Relaxed structures from a DFT study of Ti(OiPr)4 adsorbed on fluorinated rutile TiO2(110), with 5.2 terminal F and 5.2 bridging F per nm²

They can include metastable forms and reference structures, such as a clean host or a free molecule. Learned potentials proposed many of the starting structures, and made any amorphous part.

A slab (C12F16H44O100Ti49), relaxed in r2SCAN+rVV10 with the first 72 atoms held:
221
Lattice="13.4659 0 0 -6.2412 11.3637 0 0 0 35" pbc="T T F"
H 0.753 0.41 5
H 3.339 1.83 5
H 5.926 3.251 5
H 8.512 4.671 5
H -2.368 6.092 5
H 0.219 7.512 5
H 2.805 8.933 5
H 5.391 10.353 5
H 6.344 0.696 5.433
O 2.668 1.247 5.391
H 8.93 2.116 5.433
O 5.254 2.667 5.391
H 11.517 3.537 5.433
O 7.84 4.088 5.391
H 0.637 4.957 5.433
O 10.427 5.508 5.391
H 3.223 6.378 5.433
O -0.453 6.929 5.391
H 5.81 7.798 5.433
O 2.134 8.349 5.391
H 8.396 9.219 5.433
O 4.72 9.77 5.391
H -2.483 10.639 5.433
O 7.306 11.19 5.391
O 6.733 0 6.001
O 9.319 1.421 6.001
O -1.56 2.841 6.001
O 1.026 4.261 6.001
O 3.612 5.682 6.001
O 6.199 7.102 6.001
O -4.681 8.523 6.001
O -2.095 9.943 6.001
Ti 0 0 7.27
O 11.562 0.402 7.27
Ti 8.026 0.71 7.27
O 4.49 1.019 7.27
Ti 2.586 1.42 7.27
O 0.682 1.822 7.27
Ti 10.612 2.131 7.27
O 7.077 2.439 7.27
Ti 5.173 2.841 7.27
O 3.269 3.243 7.27
Ti -0.267 3.551 7.27
O 9.663 3.86 7.27
Ti 7.759 4.261 7.27
O 5.855 4.663 7.27
Ti 2.319 4.972 7.27
O -1.217 5.28 7.27
Ti -3.121 5.682 7.27
O 8.441 6.084 7.27
Ti 4.905 6.392 7.27
O 1.37 6.7 7.27
Ti -0.534 7.102 7.27
O -2.438 7.504 7.27
Ti 7.492 7.813 7.27
O 3.956 8.121 7.27
Ti 2.052 8.523 7.27
O 0.148 8.925 7.27
Ti -3.388 9.233 7.27
O 6.542 9.541 7.27
Ti 4.638 9.943 7.27
O 2.735 10.345 7.27
Ti -0.801 10.654 7.27
O -4.337 10.962 7.27
O 6.733 0 8.538
O 9.319 1.421 8.538
O -1.56 2.841 8.538
O 1.026 4.261 8.538
O 3.612 5.682 8.538
O 6.199 7.102 8.538
O -4.681 8.523 8.538
O -2.095 9.943 8.538
O 2.612 1.405 9.281
O 5.196 2.827 9.281
O 7.784 4.247 9.281
O -3.096 5.668 9.281
O -0.51 7.089 9.282
O 2.077 8.509 9.281
O 4.663 9.929 9.281
O -6.216 11.351 9.281
O 4.85 0.371 10.548
O 11.229 1.02 10.527
Ti 9.318 1.398 10.491
O 7.438 1.793 10.546
O 0.349 2.439 10.526
Ti 11.906 2.821 10.497
O 10.023 3.213 10.549
O 2.935 3.86 10.526
Ti 1.025 4.237 10.507
O -0.854 4.634 10.549
O 5.52 5.28 10.528
Ti 3.608 5.66 10.497
O 1.728 6.053 10.549
O 8.108 6.702 10.524
Ti 6.197 7.08 10.491
O 4.317 7.475 10.549
O -2.773 8.121 10.527
Ti 8.781 8.5 10.496
O 6.902 8.894 10.545
O -0.184 9.543 10.526
Ti -2.096 9.92 10.493
O -3.975 10.316 10.549
O 2.4 10.963 10.525
Ti 0.491 11.342 10.498
Ti 1.255 0.665 10.571
Ti 3.847 2.089 10.566
Ti 6.432 3.51 10.576
Ti 9.018 4.929 10.571
Ti -1.863 6.35 10.573
Ti 0.722 7.769 10.574
Ti 3.309 9.19 10.571
Ti 5.894 10.611 10.575
O 2.598 1.419 11.823
O 5.189 2.828 11.822
O 7.769 4.257 11.821
O -3.107 5.672 11.822
O -0.521 7.095 11.823
O 2.067 8.514 11.823
O 4.651 9.941 11.823
O -6.224 11.351 11.822
O 9.342 1.385 12.516
O -1.527 2.814 12.519
O 1.053 4.223 12.533
O 3.627 5.647 12.518
O 6.227 7.072 12.516
O -4.662 8.49 12.52
O -2.066 9.909 12.518
O 0.517 11.334 12.522
Ti 8.084 0.62 13.717
Ti 10.668 2.047 13.686
Ti -0.202 3.452 13.742
Ti 2.377 4.869 13.74
Ti 4.956 6.305 13.686
Ti 7.545 7.721 13.719
Ti -3.332 9.139 13.7
Ti -0.743 10.56 13.709
O 11.58 0.414 13.801
O 4.527 0.961 13.783
O 0.681 1.821 13.807
O 7.121 2.389 13.782
O 3.283 3.25 13.802
O 9.693 3.808 13.781
O 5.852 4.665 13.794
O -1.181 5.233 13.793
O 8.445 6.092 13.791
O 1.404 6.653 13.795
O -2.437 7.508 13.784
O 3.996 8.075 13.784
O 0.157 8.933 13.788
O 6.573 9.484 13.781
O 2.74 10.354 13.79
O -4.293 10.908 13.775
Ti 2.643 1.331 13.88
Ti 5.228 2.76 13.897
Ti 7.807 4.185 13.901
Ti -3.067 5.602 13.897
Ti -0.482 7.018 13.903
Ti 2.102 8.44 13.899
Ti 4.688 9.867 13.901
Ti -6.191 11.279 13.903
F 9.345 1.403 15.016
F 11.89 2.85 15.004
F 1.032 4.265 15.023
F 3.628 5.699 15.005
F 6.211 7.077 15.017
F -4.662 8.508 15.021
F -2.079 9.915 15.016
F 0.512 11.345 15.023
F 2.606 1.403 15.643
F 5.231 2.778 15.656
F 7.763 4.26 15.659
F -3.113 5.672 15.656
F -0.534 7.116 15.659
F 2.07 8.522 15.657
F 4.653 9.947 15.66
F -6.183 11.268 15.661
H 12.008 1.474 16.878
H 4.685 4.838 16.909
H 4.831 0.649 17.006
O 0.311 2.393 17.266
O 2.954 3.853 17.294
H -3.583 10.83 17.268
H -1.873 3.856 17.489
H 2.898 6.484 17.472
H -1.151 10.331 17.524
C -0.946 1.919 17.739
C 4.024 4.661 17.766
C -1.558 11.3 17.819
Ti 1.879 2.651 18.163
C -3.036 11.182 18.155
C 11.701 3.09 18.258
C 3.474 5.991 18.256
H 13.317 0.02 18.374
H 5.185 2.975 18.445
O 2.703 1.092 18.491
H 10.705 2.757 18.558
H 4.288 6.654 18.556
H 5.234 0.292 18.693
C 12.703 0.825 18.779
C 4.832 3.933 18.828
H 11.734 0.411 19.065
H -1.268 3.538 19.122
H 5.698 4.531 19.121
H 2.819 5.827 19.115
H -2.942 9.221 19.051
C -3.288 10.224 19.307
H -4.353 10.175 19.54
H -0.281 1.22 19.678
H 4.222 3.753 19.718
O 1.46 3.353 19.761
H -2.753 10.56 20.198
H 1.785 1.139 21.205
C 1.293 3.244 21.158
H 0.222 3.073 21.342
H 1.13 5.385 21.372
H 3.151 2.212 21.521
H 2.759 4.746 21.647
C 2.083 2.065 21.699
C 1.695 4.559 21.805
H 1.92 1.959 22.773
H 1.504 4.529 22.879

A slab (C12F16H44O100Ti49), relaxed in r2SCAN+rVV10 with the first 72 atoms held:
221
Lattice="13.4659 0 0 -6.2412 11.3637 0 0 0 35" pbc="T T F"
H 0.753 0.41 5
H 3.339 1.83 5
H 5.926 3.251 5
H 8.512 4.671 5
H -2.368 6.092 5
H 0.219 7.512 5
H 2.805 8.933 5
H 5.391 10.353 5
H 6.344 0.696 5.433
O 2.668 1.247 5.391
H 8.93 2.116 5.433
O 5.254 2.667 5.391
H 11.517 3.537 5.433
O 7.84 4.088 5.391
H 0.637 4.957 5.433
O 10.427 5.508 5.391
H 3.223 6.378 5.433
O -0.453 6.929 5.391
H 5.81 7.798 5.433
O 2.134 8.349 5.391
H 8.396 9.219 5.433
O 4.72 9.77 5.391
H -2.483 10.639 5.433
O 7.306 11.19 5.391
O 6.733 0 6.001
O 9.319 1.421 6.001
O -1.56 2.841 6.001
O 1.026 4.261 6.001
O 3.612 5.682 6.001
O 6.199 7.102 6.001
O -4.681 8.523 6.001
O -2.095 9.943 6.001
Ti 0 0 7.27
O 11.562 0.402 7.27
Ti 8.026 0.71 7.27
O 4.49 1.019 7.27
Ti 2.586 1.42 7.27
O 0.682 1.822 7.27
Ti 10.612 2.131 7.27
O 7.077 2.439 7.27
Ti 5.173 2.841 7.27
O 3.269 3.243 7.27
Ti -0.267 3.551 7.27
O 9.663 3.86 7.27
Ti 7.759 4.261 7.27
O 5.855 4.663 7.27
Ti 2.319 4.972 7.27
O -1.217 5.28 7.27
Ti -3.121 5.682 7.27
O 8.441 6.084 7.27
Ti 4.905 6.392 7.27
O 1.37 6.7 7.27
Ti -0.534 7.102 7.27
O -2.438 7.504 7.27
Ti 7.492 7.813 7.27
O 3.956 8.121 7.27
Ti 2.052 8.523 7.27
O 0.148 8.925 7.27
Ti -3.388 9.233 7.27
O 6.542 9.541 7.27
Ti 4.638 9.943 7.27
O 2.735 10.345 7.27
Ti -0.801 10.654 7.27
O -4.337 10.962 7.27
O 6.733 0 8.538
O 9.319 1.421 8.538
O -1.56 2.841 8.538
O 1.026 4.261 8.538
O 3.612 5.682 8.538
O 6.199 7.102 8.538
O -4.681 8.523 8.538
O -2.095 9.943 8.538
O 2.597 1.413 9.282
O 5.207 2.83 9.281
O 7.771 4.25 9.291
O -3.1 5.674 9.285
O -0.524 7.086 9.282
O 2.078 8.527 9.279
O 4.651 9.933 9.286
O -6.219 11.355 9.286
O 4.845 0.377 10.518
O 11.219 1.02 10.537
O 0.357 2.449 10.542
O 10.02 3.218 10.534
Ti 6.467 3.526 10.541
O 2.941 3.866 10.512
Ti 1.032 4.256 10.468
O -0.853 4.644 10.543
O 5.53 5.289 10.54
Ti 3.615 5.666 10.505
O 1.737 6.068 10.517
Ti -1.824 6.366 10.525
O 8.105 6.702 10.536
Ti 6.2 7.092 10.492
O 4.315 7.484 10.54
O -2.775 8.124 10.536
Ti -4.668 8.505 10.493
O 6.905 8.905 10.532
Ti 3.33 9.214 10.528
O -0.198 9.539 10.516
Ti -2.092 9.941 10.5
O -3.987 10.319 10.54
Ti 0.499 11.347 10.465
Ti 1.29 0.702 10.563
Ti 9.345 1.424 10.595
O 7.428 1.791 10.566
Ti 3.87 2.11 10.582
Ti 11.9 2.819 10.574
Ti 9.044 4.953 10.602
Ti 0.747 7.792 10.615
Ti 5.944 10.631 10.573
O 2.4 10.969 10.563
O -0.01 0.016 11.825
O 2.62 1.399 11.816
O 5.173 2.843 11.817
O 7.803 4.227 11.834
O 10.357 5.656 11.827
O -0.514 7.089 11.82
O 2.055 8.509 11.813
O 4.669 9.946 11.827
O 11.902 2.842 12.523
O 1.089 4.296 12.475
O 3.622 5.67 12.515
O 6.207 7.126 12.512
O -4.674 8.518 12.515
O -2.1 9.947 12.519
O 0.43 11.313 12.475
O 9.341 1.448 12.593
Ti 8.001 0.731 13.522
Ti -0.283 3.561 13.513
O 0.716 1.847 13.726
Ti 4.894 6.415 13.667
Ti 7.428 7.936 13.718
Ti -3.398 9.247 13.681
O 6.593 9.554 13.73
O 2.713 10.339 13.74
Ti -0.76 10.559 13.749
O 4.52 0.991 13.828
O 7.076 2.401 13.781
O 3.25 3.259 13.76
O 5.867 4.712 13.751
Ti 2.36 4.886 13.758
O -1.202 5.249 13.794
O 8.433 6.081 13.758
O 1.395 6.665 13.805
O -2.436 7.54 13.753
O 3.967 8.078 13.76
O 0.129 8.931 13.784
Ti 4.572 10.049 13.82
O -4.323 10.927 13.804
Ti -0.049 0.11 13.894
O 11.504 0.488 13.947
Ti 2.607 1.363 13.907
Ti 5.195 2.78 13.858
Ti 7.697 4.332 13.891
Ti -3.144 5.779 13.857
Ti -0.491 7.033 13.907
Ti 2.093 8.47 13.891
O 9.75 3.772 13.993
Ti 10.522 2.229 14.503
F 1.05 4.259 14.985
F 3.646 5.678 15.021
F 6.205 7.123 15.009
F 8.787 8.507 15.015
F -2.101 9.923 15.033
F 0.486 11.315 14.975
F 9.04 1.136 15.138
F -1.234 2.844 15.057
F 5.113 3.014 15.614
F -3.147 5.858 15.634
F 4.786 9.784 15.56
F 0.041 0.025 15.662
F 2.59 1.444 15.673
F 7.726 4.244 15.664
F -0.546 7.115 15.671
F 2.046 8.536 15.66
O 10.318 2.449 16.487
H -2.001 4.168 16.505
H 5.5 1.158 16.68
C 11.032 3.502 17.244
H 3.83 8.933 17.307
H 0.241 10.325 17.344
H -0.635 2.317 17.415
H 9.21 4.64 17.409
O 7.326 1.472 17.495
O 3.154 10.828 17.451
Ti 9.062 1.187 17.597
C 5.972 1.037 17.654
C 10.037 4.323 18.041
H 5.692 10.411 17.994
C -1.324 2.868 18.056
C 3.677 9.663 18.102
H -1.357 10.599 18.056
C -0.319 10.939 18.05
H 5.377 2.994 18.311
H 10.547 5.222 18.393
C 5.285 1.959 18.641
H -0.761 3.656 18.561
H 1.738 8.846 18.56
H 4.224 1.709 18.701
C 5.009 10.006 18.742
H 11.744 2.193 18.814
H 9.653 3.786 18.903
H 0.099 10.787 19.047
C 2.658 9.113 19.078
H 5.46 9.108 19.168
O 9.462 1.515 19.307
H 4.874 10.74 19.54
H 5.726 1.857 19.636
H 3.058 8.214 19.552
H 2.431 9.843 19.857
H 8.283 2.806 20.363
C 8.989 1.988 20.562
H 7.456 0.474 20.687
H 10.677 3.324 20.842
C 8.266 0.875 21.295
C 10.17 2.512 21.363
H 8.959 0.067 21.535
H 10.888 1.707 21.532
H 7.842 1.256 22.226
H 9.83 2.882 22.331

A slab (C12F16H44O100Ti49), relaxed in r2SCAN+rVV10 with the first 72 atoms held:
221
Lattice="13.4659 0 0 -6.2412 11.3637 0 0 0 35" pbc="T T F"
H 0.753 0.41 5
H 3.339 1.83 5
H 5.926 3.251 5
H 8.512 4.671 5
H -2.368 6.092 5
H 0.219 7.512 5
H 2.805 8.933 5
H 5.391 10.353 5
H 6.344 0.696 5.433
O 2.668 1.247 5.391
H 8.93 2.116 5.433
O 5.254 2.667 5.391
H 11.517 3.537 5.433
O 7.84 4.088 5.391
H 0.637 4.957 5.433
O 10.427 5.508 5.391
H 3.223 6.378 5.433
O -0.453 6.929 5.391
H 5.81 7.798 5.433
O 2.134 8.349 5.391
H 8.396 9.219 5.433
O 4.72 9.77 5.391
H -2.483 10.639 5.433
O 7.306 11.19 5.391
O 6.733 0 6.001
O 9.319 1.421 6.001
O -1.56 2.841 6.001
O 1.026 4.261 6.001
O 3.612 5.682 6.001
O 6.199 7.102 6.001
O -4.681 8.523 6.001
O -2.095 9.943 6.001
Ti 0 0 7.27
O 11.562 0.402 7.27
Ti 8.026 0.71 7.27
O 4.49 1.019 7.27
Ti 2.586 1.42 7.27
O 0.682 1.822 7.27
Ti 10.612 2.131 7.27
O 7.077 2.439 7.27
Ti 5.173 2.841 7.27
O 3.269 3.243 7.27
Ti -0.267 3.551 7.27
O 9.663 3.86 7.27
Ti 7.759 4.261 7.27
O 5.855 4.663 7.27
Ti 2.319 4.972 7.27
O -1.217 5.28 7.27
Ti -3.121 5.682 7.27
O 8.441 6.084 7.27
Ti 4.905 6.392 7.27
O 1.37 6.7 7.27
Ti -0.534 7.102 7.27
O -2.438 7.504 7.27
Ti 7.492 7.813 7.27
O 3.956 8.121 7.27
Ti 2.052 8.523 7.27
O 0.148 8.925 7.27
Ti -3.388 9.233 7.27
O 6.542 9.541 7.27
Ti 4.638 9.943 7.27
O 2.735 10.345 7.27
Ti -0.801 10.654 7.27
O -4.337 10.962 7.27
O 6.733 0 8.538
O 9.319 1.421 8.538
O -1.56 2.841 8.538
O 1.026 4.261 8.538
O 3.612 5.682 8.538
O 6.199 7.102 8.538
O -4.681 8.523 8.538
O -2.095 9.943 8.538
O 2.608 1.41 9.284
O 5.194 2.83 9.284
O 7.78 4.25 9.284
O -3.099 5.671 9.284
O -0.512 7.091 9.284
O 2.074 8.511 9.284
O 4.66 9.932 9.283
O -6.218 11.353 9.283
O 4.849 0.374 10.543
O 11.227 1.022 10.532
Ti 9.32 1.403 10.491
O 7.435 1.794 10.544
O 0.348 2.442 10.532
Ti 11.907 2.825 10.492
O 10.022 3.215 10.543
O 2.934 3.862 10.533
Ti 1.027 4.244 10.492
O -0.857 4.636 10.543
O 5.519 5.282 10.532
Ti 3.614 5.665 10.492
O 1.729 6.056 10.544
O 8.106 6.703 10.532
Ti 6.2 7.085 10.491
O 4.315 7.476 10.543
O -2.773 8.124 10.533
Ti 8.786 8.507 10.491
O 6.901 8.897 10.543
O -0.187 9.544 10.532
Ti -2.092 9.927 10.495
O -3.978 10.318 10.544
O 2.399 10.964 10.533
Ti 0.492 11.346 10.496
Ti 1.256 0.669 10.569
Ti 3.844 2.091 10.573
Ti 6.432 3.511 10.57
Ti 9.019 4.933 10.573
Ti -1.863 6.353 10.574
Ti 0.722 7.771 10.574
Ti 3.307 9.191 10.575
Ti 5.892 10.611 10.573
O 2.602 1.41 11.827
O 5.189 2.828 11.826
O 7.774 4.251 11.825
O -3.105 5.67 11.825
O -0.519 7.092 11.826
O 2.067 8.511 11.826
O 4.654 9.932 11.824
O -6.225 11.352 11.824
O 9.335 1.403 12.516
O -1.543 2.828 12.519
O 1.043 4.245 12.522
O 3.628 5.665 12.521
O 6.212 7.085 12.52
O -4.665 8.507 12.518
O -2.075 9.928 12.523
O 0.504 11.345 12.523
Ti 8.076 0.624 13.703
Ti 10.666 2.044 13.701
Ti -0.213 3.462 13.712
Ti 2.372 4.887 13.706
Ti 4.961 6.304 13.711
Ti 7.545 7.727 13.704
Ti -3.331 9.147 13.703
Ti -0.746 10.562 13.731
O 11.561 0.415 13.77
O 4.521 0.974 13.816
O 0.681 1.837 13.77
O 7.113 2.395 13.805
O 3.273 3.258 13.784
O 9.694 3.816 13.804
O 5.855 4.678 13.775
O -1.186 5.236 13.806
O 8.442 6.098 13.773
O 1.402 6.656 13.806
O -2.437 7.516 13.778
O 3.989 8.079 13.805
O 0.15 8.937 13.784
O 6.574 9.498 13.803
O 2.736 10.358 13.78
O -4.306 10.916 13.811
Ti 2.634 1.346 13.894
Ti 5.22 2.765 13.893
Ti 7.806 4.191 13.894
Ti -3.075 5.609 13.903
Ti -0.488 7.025 13.904
Ti 2.101 8.449 13.904
Ti 4.683 9.872 13.903
Ti -6.197 11.29 13.889
F 9.347 1.401 15.011
F -1.544 2.819 15.02
F 1.042 4.242 15.023
F 3.629 5.668 15.02
F 6.218 7.082 15.021
F 8.799 8.494 15.014
F -2.075 9.91 15.019
F 0.518 11.34 15.018
F -0.02 0.038 15.649
F 2.551 1.46 15.652
F 5.188 2.877 15.652
F 7.75 4.298 15.654
F -3.13 5.708 15.659
F -0.539 7.123 15.66
F 2.053 8.543 15.661
F 4.636 9.973 15.66
H -4.142 10.437 16.594
H 7.498 2.006 16.653
H 3.098 3.607 16.705
H 2.188 11.099 17.208
H -2.85 8.419 17.328
C -3.826 10.327 17.64
H 9.528 1.039 17.693
C 7.443 1.608 17.676
H 4.998 4.824 17.655
H 3.561 5.857 17.734
O 6.195 0.962 17.794
C 3.136 3.742 17.793
H 8.903 8.3 17.773
O -2.585 10.984 17.762
C 8.552 0.587 17.879
H 1.256 4.794 17.898
C -3.637 8.85 17.95
H 1.113 3.035 18.048
C 4.015 4.94 18.114
H 1.26 0.673 18.255
O 3.713 2.579 18.344
C 1.72 3.9 18.32
H 7.622 10.498 18.389
Ti 4.541 1.004 18.515
H 8.486 3.302 18.515
H 6.726 3.479 18.471
C -4.875 10.984 18.519
C 7.539 2.773 18.644
H 8.535 0.218 18.907
H -3.354 8.723 18.998
H 4.139 5.033 19.195
H 1.73 3.991 19.408
H -4.582 10.914 19.57
H 7.475 2.411 19.674
H -1.045 9.45 19.721
H 0.466 10.358 19.843
O 4.679 0.684 20.301
C -0.364 9.945 20.418
H 0.029 9.198 21.11
C -1.096 11.042 21.174
H -2.971 9.992 21.303
H 5.844 0.166 21.869
C -2.274 10.501 21.972
H -2.801 11.313 22.473
H -1.93 9.786 22.723

A slab (C12F16H44O100Ti49), relaxed in r2SCAN+rVV10 with the first 72 atoms held:
221
Lattice="13.4659 0 0 -6.2412 11.3637 0 0 0 35" pbc="T T F"
H 0.753 0.41 5
H 3.339 1.83 5
H 5.926 3.251 5
H 8.512 4.671 5
H -2.368 6.092 5
H 0.219 7.512 5
H 2.805 8.933 5
H 5.391 10.353 5
H 6.344 0.696 5.433
O 2.668 1.247 5.391
H 8.93 2.116 5.433
O 5.254 2.667 5.391
H 11.517 3.537 5.433
O 7.84 4.088 5.391
H 0.637 4.957 5.433
O 10.427 5.508 5.391
H 3.223 6.378 5.433
O -0.453 6.929 5.391
H 5.81 7.798 5.433
O 2.134 8.349 5.391
H 8.396 9.219 5.433
O 4.72 9.77 5.391
H -2.483 10.639 5.433
O 7.306 11.19 5.391
O 6.733 0 6.001
O 9.319 1.421 6.001
O -1.56 2.841 6.001
O 1.026 4.261 6.001
O 3.612 5.682 6.001
O 6.199 7.102 6.001
O -4.681 8.523 6.001
O -2.095 9.943 6.001
Ti 0 0 7.27
O 11.562 0.402 7.27
Ti 8.026 0.71 7.27
O 4.49 1.019 7.27
Ti 2.586 1.42 7.27
O 0.682 1.822 7.27
Ti 10.612 2.131 7.27
O 7.077 2.439 7.27
Ti 5.173 2.841 7.27
O 3.269 3.243 7.27
Ti -0.267 3.551 7.27
O 9.663 3.86 7.27
Ti 7.759 4.261 7.27
O 5.855 4.663 7.27
Ti 2.319 4.972 7.27
O -1.217 5.28 7.27
Ti -3.121 5.682 7.27
O 8.441 6.084 7.27
Ti 4.905 6.392 7.27
O 1.37 6.7 7.27
Ti -0.534 7.102 7.27
O -2.438 7.504 7.27
Ti 7.492 7.813 7.27
O 3.956 8.121 7.27
Ti 2.052 8.523 7.27
O 0.148 8.925 7.27
Ti -3.388 9.233 7.27
O 6.542 9.541 7.27
Ti 4.638 9.943 7.27
O 2.735 10.345 7.27
Ti -0.801 10.654 7.27
O -4.337 10.962 7.27
O 6.733 0 8.538
O 9.319 1.421 8.538
O -1.56 2.841 8.538
O 1.026 4.261 8.538
O 3.612 5.682 8.538
O 6.199 7.102 8.538
O -4.681 8.523 8.538
O -2.095 9.943 8.538
O 2.596 1.407 9.282
O 5.211 2.824 9.279
O 7.772 4.244 9.289
O -3.094 5.669 9.287
O -0.521 7.078 9.282
O 2.082 8.526 9.28
O 4.654 9.926 9.288
O -6.215 11.354 9.284
O 4.839 0.372 10.523
Ti 1.286 0.69 10.541
O 11.226 1.016 10.521
O 0.36 2.446 10.546
O 10.02 3.212 10.544
Ti 6.468 3.525 10.527
O 2.945 3.866 10.504
Ti 1.04 4.253 10.464
O 5.528 5.285 10.533
Ti 3.618 5.668 10.509
O 1.739 6.067 10.52
Ti -1.824 6.359 10.532
O 8.108 6.699 10.525
Ti 6.204 7.086 10.492
O -2.777 8.117 10.53
Ti -4.668 8.506 10.492
O 6.904 8.898 10.542
Ti 3.332 9.213 10.536
O -0.193 9.539 10.504
Ti -2.085 9.927 10.501
O -3.984 10.313 10.548
Ti 0.495 11.354 10.46
Ti 9.353 1.416 10.595
O 7.437 1.792 10.578
Ti 3.866 2.105 10.595
Ti 11.902 2.813 10.57
O -0.851 4.639 10.558
Ti 9.048 4.952 10.609
O 4.322 7.483 10.55
Ti 0.75 7.792 10.607
Ti 5.929 10.62 10.592
O 2.396 10.966 10.563
O 2.612 1.409 11.819
O 5.168 2.842 11.813
O 7.797 4.242 11.834
O 10.352 5.652 11.832
O -0.516 7.108 11.815
O 2.063 8.504 11.818
O 4.662 9.957 11.831
O 7.226 11.357 11.825
O 11.905 2.79 12.521
O 1.117 4.287 12.466
O 3.634 5.665 12.522
O 6.232 7.084 12.519
O 8.798 8.478 12.522
O -2.088 9.906 12.516
O 0.428 11.3 12.461
O 9.386 1.409 12.598
Ti 8.058 0.62 13.498
Ti -0.223 3.465 13.48
O 7.075 2.38 13.736
O -1.167 5.256 13.704
Ti 4.969 6.282 13.684
Ti 7.549 7.704 13.72
Ti -3.334 9.118 13.695
O 2.737 10.335 13.737
Ti -0.768 10.559 13.732
O 4.523 0.974 13.821
O 0.695 1.818 13.772
Ti 5.205 2.761 13.844
O 3.254 3.251 13.768
O 5.883 4.688 13.751
Ti 2.364 4.89 13.76
O 8.456 6.066 13.801
O 1.412 6.664 13.808
O -2.445 7.502 13.792
O 3.99 8.082 13.808
O 0.138 8.923 13.781
O 6.565 9.498 13.762
O -4.294 10.916 13.77
O 11.565 0.484 13.95
Ti 2.605 1.359 13.905
O 9.715 3.75 13.941
Ti 7.818 4.15 13.893
Ti -3.051 5.562 13.887
Ti -0.476 7.024 13.894
Ti 2.094 8.476 13.897
Ti 4.67 9.849 13.87
Ti -6.17 11.274 13.87
Ti 10.672 1.995 14.434
F 0.513 11.286 14.941
F -1.348 3.098 15.001
F 1.044 4.251 14.97
F 3.657 5.663 15.03
F 6.217 7.084 15.022
F 8.792 8.506 15.023
F -2.096 9.913 15.031
F 8.951 1.274 15.124
F 5.135 2.995 15.6
F 4.649 9.957 15.642
F -6.123 11.245 15.647
F 2.603 1.416 15.674
F 7.728 4.199 15.665
F -3.044 5.678 15.657
F -0.535 7.081 15.658
F 2.039 8.56 15.666
O 10.738 1.759 16.393
H 5.381 0.951 16.505
H -0.667 1.777 16.486
C 11.98 1.879 17.191
H -1.617 4.048 17.167
H 0.227 10.191 17.248
O 7.208 1.384 17.266
H 3.973 8.455 17.364
C 5.88 0.897 17.473
Ti 8.959 1.17 17.451
H 5.721 11.136 17.626
C -1.405 3.236 17.862
C -0.337 10.818 17.94
O 2.927 10.84 17.865
H -1.359 10.437 17.996
H 5.185 2.842 18.084
C 12.096 0.715 18.153
H -0.389 3.372 18.238
H 8.792 4.634 18.193
C 5.136 1.81 18.427
C 3.988 8.747 18.411
H 4.086 1.512 18.46
H 1.901 9.205 18.474
H -0.359 0.731 18.566
H 7.269 3.835 18.597
H 4.951 9.207 18.637
H 11.372 3.3 18.701
C 2.848 9.7 18.716
O 9.325 2.126 18.905
H 0.113 10.743 18.932
H 11.386 0.79 18.976
C 8.187 4.247 19.015
H 3.878 7.852 19.027
H 5.547 1.741 19.436
H 7.932 5.077 19.677
C 8.947 3.181 19.781
H 9.886 3.608 20.158
C 2.839 10.155 20.164
H 2.021 10.852 20.35
H 3.779 10.654 20.41
H 7.25 2.145 20.607
H 2.721 9.295 20.824
C 8.176 2.605 20.954
H 8.769 1.85 21.47
H 7.924 3.395 21.663
